* MgSn$_5$ (P$\bar{6}$2m, no. 189), +1.5% uniaxial strain along [0001]: r2SCAN meta-GGA density of states within about 0.2 eV of the Fermi energy 0.481 states/eV per atom, uniaxial stress (+ tensile, − compressive) 1.006 GPa
* AuCd-type MoPt: DFT (PBEsol) density of states within about 0.2 eV of the Fermi energy 0.721 states/eV per atom, mean Fermi speed 3.758 10⁵ m/s, direction-averaged Drude plasma frequency 5.120 eV, ρ$_{0λ}$ averaged over transport directions 9.052 10⁻¹⁶ Ω m²
* Co$_2$PdSn$_4$ (R$\bar{3}$m, no. 166), +2.25% biaxial strain in the (0001) plane: HSE03 density of states within about 0.2 eV of the Fermi energy 0.476 states/eV per atom, total energy per atom referenced to zero strain 11.01 meV/atom, average of the two in-plane principal stresses (tension taken as positive) 3.944 GPa
* Zr$_4$PdAu (P4/mmm, no. 123): BEEF-vdW density of states within about 0.2 eV of the Fermi energy 0.575 states/eV per atom, isotropic shear modulus μ (Hill approximation) 44.64 GPa, aggregate Young's modulus Y (VRH) 118.9 GPa, second-order elastic constant C$_{11}$ 186.4 GPa, second-order elastic constant C$_{12}$ 68.79 GPa, second-order elastic constant C$_{13}$ 105.6 GPa
* GdFe$_2$Si$_2$ (I4/mmm, no. 139): DFT (PBEsol) density of states within about 0.2 eV of the Fermi energy 0.929 states/eV per atom, spin polarization around the Fermi energy 2.72 %, maximum local spin moment 6.971 μB
* Ru$_3$Ir (Pmm2, no. 25), on the lattice of Ru3Ni: r2SCAN meta-GGA density of states within about 0.2 eV of the Fermi energy 0.701 states/eV per atom, mean Fermi speed 6.560 10⁵ m/s, direction-averaged Drude plasma frequency 8.753 eV, ρ$_{0λ}$ averaged over transport directions 4.827 10⁻¹⁶ Ω m²
* NbCoSi (P$\bar{6}$2m, no. 189): r2SCAN meta-GGA (remark: doubtful: the average over energy may be far from the value at the Fermi level itself, and can even change the other way) density of states within about 0.2 eV of the Fermi energy 0.768 states/eV per atom
* TaNbPt$_3$ (Cmcm, no. 63): HSE12s (remark: doubtful) density of states within about 0.2 eV of the Fermi energy 0.460 states/eV per atom
* NbTi$_2$Ru$_3$ (P4/mmm, no. 123), on the lattice of ZrTi2Ru3: DFT (PBEsol) density of states within about 0.2 eV of the Fermi energy 0.643 states/eV per atom
* SrMgGa4 (P-6m2): r²SCAN+SOC density of states within about 0.2 eV of the Fermi energy 0.241 states/eV per atom
* Ba$_3$In$_2$Zn (P4/mmm, no. 123), on the lattice of Ba3Mg2Zn: AM05 density of states within about 0.2 eV of the Fermi energy 0.796 states/eV per atom
* TiIrRhIn (I$\bar{4}$m2, no. 119): SCAN+rVV10 density of states within about 0.2 eV of the Fermi energy 0.268 states/eV per atom, mean Fermi speed 6.919 10⁵ m/s
* SiP (I4mm): DFT (PBEsol) density of states within about 0.2 eV of the Fermi energy 0.191 states/eV per atom, mean Fermi speed 14.84 10⁵ m/s, direction-averaged Drude plasma frequency 8.329 eV, unscreened plasma energy in the basal plane 9.900 eV, c-axis Drude plasma frequency 3.475 eV, ρ$_{0λ}$ averaged over transport directions 10.35 10⁻¹⁶ Ω m²
* CaLaNiCu (Amm2): DFT (PBEsol) density of states within about 0.2 eV of the Fermi energy 0.742 states/eV per atom, mean Fermi speed 3.501 10⁵ m/s
* CrGa$_2$O$_4$ (P$\bar{3}$m1, no. 164): TM density of states within about 0.2 eV of the Fermi energy 0.347 states/eV per atom, spin polarization around the Fermi energy 52.50 %, maximum local spin moment 3.205 μB
* NbMoPd (P4/nmm, no. 129), +2% biaxial strain in the (001) plane: LAK density of states within about 0.2 eV of the Fermi energy 0.632 states/eV per atom